Simulation summary

Calculations on a C atom (in a molecule with no bond to the surface; bonded to O and Co; one of 6 alike) of intact adsorbed dicobalt hexacarbonyl tert-butylacetylene on (0001) face of beta-Si$_3$N$_4$ bearing 6.0 NH$_2$ and 6.0 NH species per square nanometre (adsorbate coverage of 0.67 per nm²) with PBEsol ΔSCF on r2SCAN+rVV10 geometries (remark: not checked against measurements; less sure, as electrons probably drifted into a level that the hole pulls down) yield a core-level C 1s binding-energy shift (relative to C bonded to O and Co in gaseous CCTBA, a mean over 6 such atoms) of -1.03 eV.
With HSE06 ΔSCF, we obtain for a C atom (bonded to 3 Si at 1.78 to 1.79 Å; 1.9 Å from the defect's centre; 6.4 Å into the 4H-SiC from the interface at the Si face (0001) of 4H-SiC) at a Si vacancy (charge -2; 5.8 Å into the 4H-SiC from the interface at the Si face (0001) of 4H-SiC) in a stack of SiO$_2$ on 4H-SiC(0001) and (000-1) (remark: atoms' shifts narrowly missed their lab check; one small model of the interface) a core-level C 1s binding-energy shift (relative to the mean line inside the 4H-SiC without the defect) of -2.70 eV.
With r2SCAN ΔSCF on r2SCAN+rVV10 geometries, we obtain for a C atom (bonded to 2 H, O and C; one of 3 alike) of intact adsorbed (3-aminopropyl)triethoxysilane on bare Mo(110) surface (adsorbate coverage of 0.65 per nm²) (remark: not checked against measurements) a core-level C 1s binding-energy shift (relative to C bonded to 2 H, O and C in gaseous APTES, after adding the adsorbate-free surface's work function) of -0.60 eV, an initial-state part of the C 1s shift (relative to C bonded to 2 H, O and C in gaseous APTES, after adding the adsorbate-free surface's work function) of 1.94 eV and a final-state (screening) part of the C 1s shift (relative to C bonded to 2 H, O and C in gaseous APTES, after adding the adsorbate-free surface's work function) of -2.54 eV.
With r2SCAN ΔSCF on r2SCAN+rVV10 geometries, we obtain for a C atom (bonded to 2 H and 2 C; one of 2 alike) of intact adsorbed BuNH2 on 1 ML H(fcc)/Ru(0001) (adsorbate coverage of 0.99 per nm²) (remark: not checked against measurements; the hole is probably overscreened in this small cell) a core-level C 1s binding-energy shift (relative to C bonded to 2 H and 2 C in gaseous BuNH2, a mean over 2 such atoms, after adding the adsorbate-free surface's work function) of -0.66 eV and a final-state (screening) part of the C 1s shift (relative to C bonded to 2 H and 2 C in gaseous BuNH2, a mean over 2 such atoms, after adding the adsorbate-free surface's work function) of -1.74 eV.
With r2SCAN ΔSCF on r2SCAN+rVV10 geometries, we obtain for a C atom (in C6H15O6Si; bonded to 3 H and C; one of 3 alike) of the adsorbed product of the step O-Si(OEt)3* + O3 → O-Si(OEt)2(OCHMe-OOOH)* (earlier: Si(OEt)4 binds at O-H and loses OEt as EtOH) on (101)-oriented α-cristobalite SiO$_2$ with a single-silanol surface concentration of 4.9 × 10¹⁴ cm⁻² (adsorbate coverage of 0.61 per nm²) (remark: not checked against measurements; the product may have lower forms) a core-level C 1s binding-energy shift (relative to C bonded to 3 H and C in gaseous Si(OEt)4) of 0.31 eV, an initial-state part of the C 1s shift (relative to C bonded to 3 H and C in gaseous Si(OEt)4) of 0.83 eV and a final-state (screening) part of the C 1s shift (relative to C bonded to 3 H and C in gaseous Si(OEt)4) of -0.52 eV.
With PBEsol ΔSCF on r2SCAN+rVV10 geometries, we obtain for a C atom (in C2H6Al; bonded to 3 H and Al) of reacted AlHMe2 (split into C2H6Al (on Si and Ti) and H (on Si and Ti)) on clean C54-TiSi$_2$(001) (adsorbate coverage of 0.64 per nm²) (remark: not checked against measurements; the thin slab distorts; the surface is metastable, as it has a lower form; other products may be lower) a core-level C 1s binding-energy shift (relative to C bonded to 3 H and Al in gaseous AlHMe2, after adding the adsorbate-free surface's work function) of -1.74 eV.
With r2SCAN ΔSCF on r2SCAN+rVV10 geometries, we obtain for a C atom (in C9H9O3Ru; bonded to O and Ru, and to Pt of the surface; C-O 1.17 Å, C-Ru 2.00 Å, C-surface Pt 2.04 Å) of the adsorbed product of the step Ru(dmbd)(CO)3 → C9H9O3Ru* + H* (Ru(dmbd)(CO)3 dissociates at a C-H bond of one of the diene's methyls; dmbd = 2,3-dimethylbutadiene) on (2×2) phase of fcc-site O on Pt(111) at 1/4 ML coverage (adsorbate coverage of 0.94 per nm²) (remark: not checked against measurements; the program warned about the relaxation's electronic state; the product may have lower forms) a core-level C 1s binding-energy shift (relative to C bonded to O and Ru in gaseous Ru(dmbd)(CO)3, after adding the adsorbate-free surface's work function) of -1.01 eV, an initial-state part of the C 1s shift (relative to C bonded to O and Ru in gaseous Ru(dmbd)(CO)3, after adding the adsorbate-free surface's work function) of 1.62 eV and a final-state (screening) part of the C 1s shift (relative to C bonded to O and Ru in gaseous Ru(dmbd)(CO)3, after adding the adsorbate-free surface's work function) of -2.63 eV.
Calculations on a C atom (bonded to O, and to Al of the surface) of intact adsorbed CO on AlN(0001) slab with three F adatoms per four first-layer Al atoms (adsorbate coverage of 1.00 per nm²) with r2SCAN ΔSCF on r2SCAN+rVV10 geometries (remark: not checked against measurements; the slab has an unscreened polarization field; a bond of the surface opens; less sure, as electrons probably drifted into a level that the hole pulls down) yield a core-level C 1s binding-energy shift (relative to C bonded to O in gaseous CO) of -0.99 eV and a final-state (screening) part of the C 1s shift (relative to C bonded to O in gaseous CO) of -3.01 eV.
Calculations on a C atom (bonded to H, 2 C and Pt; one of 2 alike) of intact adsorbed Pt(MeCp)Me3 on Si(100)-p(2×2) (clean, buckled dimers) (adsorbate coverage of 0.85 per nm²) with HSE06 ΔSCF on r2SCAN+rVV10 geometries (remark: not checked against measurements; partly dissociated, with a bond stretched by over 18%; at best metastable, as a reacted form is lower) yield a core-level C 1s binding-energy shift (relative to C bonded to H, 2 C and Pt in gaseous Pt(MeCp)Me3, a mean over 2 such atoms) of -0.41 eV.
With r2SCAN ΔSCF, we obtain for Al on C's site next to S on C's site in C (Fd-3m) (charge -1, atom: C with 3 C at 1.51 Å and 1 Al at 1.74 Å, 1.7 Å from the defect) (remark: such values missed their lab check; one k-point can split like atoms by about 0.3 eV) a core-level C 1s binding-energy shift (relative to the perfect crystal) of -2.97 eV, an initial-state part of the C 1s shift (relative to the perfect crystal) of -3.03 eV and a final-state (screening) part of the C 1s shift (relative to the perfect crystal) of 0.06 eV.
With HSE06 ΔSCF on r2SCAN+rVV10 geometries, we obtain for a C atom (bonded to 3 H and N; C-N 1.50 Å; one of 2 alike) of intact adsorbed SiMe2(NMe2)2 on pristine (001) facet of m-HfO$_2$ (adsorbate coverage of 0.95 per nm²) (remark: not checked against measurements; the surface is metastable, as it has a lower form; a bond of the surface opens) a core-level C 1s binding-energy shift (relative to C bonded to 3 H and N in gaseous SiMe2(NMe2)2) of 0.26 eV.
With PBEsol ΔSCF on r2SCAN+rVV10 geometries, we obtain for a C atom (in C11H24N3Zr; bonded to 3 H and N; one of 6 alike) of reacted ZrCp(NMe2)3 (turned into C11H24N3Zr (with H from the slab, on Ga and O)) on a-InGaZnO$_4$ with OH coverage of 6.9 nm⁻² (adsorbate coverage of 0.86 per nm²) (remark: not checked against measurements; one small patch, and a learned potential made the glass; the surface is metastable, as it has a lower form; other products may be lower) a core-level C 1s binding-energy shift (relative to C bonded to 3 H and N in gaseous ZrCp(NMe2)3) of 0.23 eV.
Calculations on a C atom (in C12H33HfN4; bonded to 2 H, N and C; C-N 1.46 Å, C-C 1.53 Å; one of 3 alike) of reacted Hf(NEtMe)4 (turned into C12H33HfN4 (with H from the slab, on O)) on amorphous Al2O3 with 7.2 OH per nm² (coverage 0.45 per nm²) with PBEsol ΔSCF on r2SCAN+rVV10 geometries (remark: not checked against measurements; one small patch, and a learned potential made the glass; the surface is metastable, as it has a lower form; other products may be lower) yield a core-level C 1s binding-energy shift (relative to C bonded to 2 H, N and C in gaseous Hf(NEtMe)4) of -0.06 eV.
With PBEsol ΔSCF on r2SCAN+rVV10 geometries, we obtain for a C atom (bonded to 3 F and C; one of 2 alike) of intact adsorbed hexafluoroacetylacetone (enol) on clean (111) surface of Cu$_2$O (adsorbate coverage of 0.81 per nm²) (remark: not checked against measurements; another termination may be more stable; the surface is metastable, as it has a lower form; includes a rearrangement of the slab; at best metastable, as a reacted form is lower; less sure, as electrons probably drifted into a level that the hole pulls down) a core-level C 1s binding-energy shift (relative to C bonded to 3 F and C in gaseous Hhfac, a mean over 2 such atoms) of -2.08 eV.
Calculations on a C atom (in C9H17N2O3Zr; bonded to 2 H, N and O) of the adsorbed product of the step O-Zr(C5H5)(NMe2)2* + O3 → O-Zr(C5H5)(NMe2)(NMeCH2-OOOH)* (earlier: ZrCp(NMe2)3 binds at O-H and loses NMe2 as HNMe2) on ZrO$_2$($\bar{1}$11) (monoclinic, hydroxylated, bridging OH at 4.5 nm⁻²) (adsorbate coverage of 0.75 per nm²) with r2SCAN ΔSCF on r2SCAN+rVV10 geometries (remark: not checked against measurements; the product may have lower forms) yield a core-level C 1s binding-energy shift (relative to C bonded to 3 H and N in gaseous ZrCp(NMe2)3) of 0.72 eV, an initial-state part of the C 1s shift (relative to C bonded to 3 H and N in gaseous ZrCp(NMe2)3) of 2.08 eV and a final-state (screening) part of the C 1s shift (relative to C bonded to 3 H and N in gaseous ZrCp(NMe2)3) of -1.36 eV.
Calculations on a C atom (in C2H5Zn; bonded to 2 H, C and Zn) of reacted ZnEt2 (split into C2H5Zn (on Ta) and C2H5 (on Ta)) on bare Ta(110) (coverage 0.81 per nm²) with PBEsol ΔSCF on r2SCAN+rVV10 geometries (remark: not checked against measurements; other products may be lower; a charge-transfer final state, so the main line may lie higher) yield a core-level C 1s binding-energy shift (relative to C bonded to 2 H, C and Zn in gaseous ZnEt2, after adding the adsorbate-free surface's work function) of -1.46 eV.
With PBEsol ΔSCF on r2SCAN+rVV10 geometries, we obtain for a C atom (bonded to 3 H and Si; one of 3 alike) of intact adsorbed SiMe3(OH) on bare Ir(111) surface (adsorbate coverage of 0.98 per nm²) (remark: not checked against measurements) a core-level C 1s binding-energy shift (relative to C bonded to 3 H and Si in gaseous SiMe3(OH), after adding the adsorbate-free surface's work function) of -0.55 eV.
Calculations on a C atom (in C5H4; bonded to 2 C, and to 3 Rh of the surface) of the adsorbed product of the step C5H5* → C5H4* + H* (earlier: Cp is adsorbed alone) on bare Rh(111) (coverage 1.01 per nm²) with RPBE ΔSCF on r2SCAN+rVV10 geometries (remark: not checked against measurements; the product may have lower forms) yield a core-level C 1s binding-energy shift (relative to C bonded to H and 2 C in gaseous CpH, C-C 1.35 to 1.46 Å, after adding the adsorbate-free surface's work function) of -1.45 eV.
Calculations on a C atom (in C2H6N; bonded to 3 H and N; one of 2 alike) of the adsorbed product of the step Ti(NMe2)4 → Ti(NMe2)3* + NMe2* on bare Cu(111) surface (adsorbate coverage of 1.14 per nm²) with RPBE ΔSCF on r2SCAN+rVV10 geometries (remark: not checked against measurements; the product may have lower forms) yield a core-level C 1s binding-energy shift (relative to C bonded to 3 H and N in gaseous Ti(NMe2)4, a mean over 8 such atoms, after adding the adsorbate-free surface's work function) of -1.00 eV.
With HSE06 ΔSCF on r2SCAN+rVV10 geometries, we obtain for a C atom (in C2H3O2; bonded to 2 O and C) of reacted acetic acid (split into C2H3O2 (on Y) and H (on O)) on hydroxylated bixbyite Y$_2$O$_3$(111) surface with 3.1 bridging OH groups per nm² (adsorbate coverage of 0.52 per nm²) (remark: not checked against measurements; other products may be lower; less sure, as electrons probably drifted into a level that the hole pulls down) a core-level C 1s binding-energy shift (relative to C bonded to 2 O and C in gaseous AcOH) of -2.40 eV.
Calculations on the F–vacancy complex (F$_\text{C}$–V$_\text{Si}$) in 4H-SiC (4H polytype, charge -3, on the Si site with 4 C at 1.88 to 1.89 Å and the C site with 4 Si at 1.88 to 1.90 Å, atom: C with 3 Si at 1.77 Å, 2.1 Å from the defect) with r2SCAN ΔSCF (remark: such values missed their lab check) yield a core-level C 1s binding-energy shift (relative to the same site in the perfect crystal) of -3.10 eV, a core-level C 1s binding-energy shift (relative to the mean over C's sites in the perfect crystal) of -3.12 eV, an initial-state part of the C 1s shift (relative to the same site in the perfect crystal) of -2.94 eV and a final-state (screening) part of the C 1s shift (relative to the same site in the perfect crystal) of -0.16 eV.
With HSE06 ΔSCF on r2SCAN+rVV10 geometries, we obtain for a C atom (bonded to 2 O and C, and to O of the surface) of intact adsorbed acetic acid on hexagonal La$_2$O$_3$(0001) hydroxylated to 10.0 OH groups/nm² (adsorbate coverage of 0.83 per nm²) (remark: not checked against measurements; one of several forms of this termination; the surface is metastable, as it has a lower form; at best metastable, as a reacted form is lower; a bond of the surface opens; a little less sure, as it converged slowly) a core-level C 1s binding-energy shift (relative to C bonded to 2 O and C in gaseous AcOH) of -2.69 eV.
With PBEsol ΔSCF on r2SCAN+rVV10 geometries, we obtain for a C atom (in C2H5; bonded to 2 H and C, and to Zn of the surface) of reacted AlEt3 (split into C4H10Al (on O) and C2H5 (on Zn)) on hydroxylated wurtzite ZnO(0001) (5.6 bridging OH/nm²) (adsorbate coverage of 0.92 per nm²) (remark: not checked against measurements; the slab has an unscreened polarization field; other products may be lower) a core-level C 1s binding-energy shift (relative to C bonded to 2 H, C and Al in gaseous AlEt3) of -2.78 eV.
Calculations on a C atom (bonded to 3 F and C; C-F 1.35 to 1.36 Å, C-C 1.49 Å) of intact adsorbed hexafluoroacetylacetone (enol) on TiN(111) with NH adsorbed at 100% of the lattice positions that the next N atoms would occupy (adsorbate coverage of 1.08 per nm²) with RPBE ΔSCF on r2SCAN+rVV10 geometries (remark: not checked against measurements; an idealized termination; a bond of the surface opens) yield a core-level C 1s binding-energy shift (relative to C bonded to 3 F and C in gaseous Hhfac, 1.34, 1.34, 1.34 and 1.52 Å from its heavy neighbours, after adding the adsorbate-free surface's work function) of -4.59 eV.
Calculations on a C atom (in C4F6; bonded to 2 F and C) of reacted hexafluorobutadiene (inserted into a surface Ge-Si bond) on Si$_{0.5}$Ge$_{0.5}$(100) with every Si–Ge dimer saturated by OH (on Si) and H (on Ge), adjacent dimers in a row oppositely oriented (adsorbate coverage of 0.82 per nm²) with HSE06 ΔSCF on r2SCAN+rVV10 geometries (remark: not checked against measurements; one random arrangement of the alloy; other products may be lower; less sure, as electrons probably drifted into a level that the hole pulls down) yield a core-level C 1s binding-energy shift (relative to C bonded to 2 F and C in gaseous C4F6) of -2.17 eV.
With r2SCAN ΔSCF on r2SCAN+rVV10 geometries, we obtain for a C atom (bonded to 3 H and C) of intact adsorbed HNEtMe on CoSi$_2$(111) (bare, Si-Co-Si termination) (adsorbate coverage of 0.91 per nm²) (remark: not checked against measurements; the hole is probably overscreened in this small cell) a core-level C 1s binding-energy shift (relative to C bonded to 3 H and C in gaseous HNEtMe, after adding the adsorbate-free surface's work function) of 0.33 eV and a final-state (screening) part of the C 1s shift (relative to C bonded to 3 H and C in gaseous HNEtMe, after adding the adsorbate-free surface's work function) of -1.59 eV.
With HSE06 ΔSCF on r2SCAN+rVV10 geometries, we obtain for a C atom (bonded to H and 2 C; one of 2 alike) of intact adsorbed thiophene on bare anatase TiO2(101) (coverage 0.86 per nm²) (remark: not checked against measurements) a core-level C 1s binding-energy shift (relative to C bonded to H and 2 C in gaseous thiophene) of -0.37 eV.